First-principles data

Q: What does r2SCAN give for an O atom (bonded to 1 Ga and 2 Zn; 3.43 Å from the defect) at interstitial H (charge -1; as a hydroxyl; nearest metals Ga at 2.5 Å, Zn at 2.5 Å, In at 2.7 Å, Zn at 3.0 Å and In at 3.1 Å) in InGaZnO$_{4}$ in a low-density amorphous state at 5.24 g/cm³ (remark: such values missed their lab check; a learned potential made the glass; it may ionize in a larger cell; metals trap two of the electrons, and in HSE06 such forms are almost never as stable as charge +1; includes a lasting rearrangement of the glass)?
A: The quadrupole coupling C_Q of ¹⁷O is 5.08 MHz and the field-gradient asymmetry η is 0.55.